Computed values

Task: estimate the r2SCAN+rVV10 result for the band of the O-H stretch of OH bonded to Hf (the 2nd highest in wavenumber of 3 such; one mode per cell) at the reacting site before the step Hf-O-H* + AlMe3 → Hf-O-AlMe2* + CH4 (earlier: HfCl4 binds at O-H and loses Cl as HCl, then H2O replaces the grafted group's Cl with OH, releasing HCl (three times)) on α-cristobalite SiO2(101) with 4.9 single silanols per nm² (1.6 nm² cell) (remark: such values missed their lab check in r2SCAN+rVV10).
Answer: harm. freq. 3852 cm-1, fundamental frequency in the Morse oscillator model 3667 cm-1 and harmonic frequency with H replaced by D 2806 cm-1